First-principles data

HSE06 ΔSCF on r2SCAN+rVV10 geometries gives an N atom (bonded to 2 C and Sn; N-C 1.44 to 1.45 Å, N-Sn 2.07 Å) of intact adsorbed Sn(NMe2)4 on monoclinic HfO2(-111) hydroxylated to 2.3 bridged and 2.3 terminal OH groups/nm² (adsorbate coverage of 0.76 per nm²) (remark: its lab check passed, but had no case like this; at best metastable, as a reacted form is lower) a N 1s core ionization energy (relative to the vacuum level of the surface with no adsorbate, calibrated using one experimental peak) of 402.88 eV.